Calculated properties

OH-terminated α-cristobalite SiO$_{2}$(101) with 4.9 single Si-OH groups per nm², band of the bend of OH bonded to Si (mixed with the Si-O stretch of OH bonded to Si; motion of the slab's own bonds; one mode per cell) at the reacting site before the step O-H* + Hf(NEt2)4 → O-Hf(NEt2)3* + HNEt2, A$_{cell}$ = 1.6 nm² by PBEsol (remark: not checked against measurements; rough, from few k-points) => infrared intensity (per cell, summed over both in-plane directions) 110 km/mol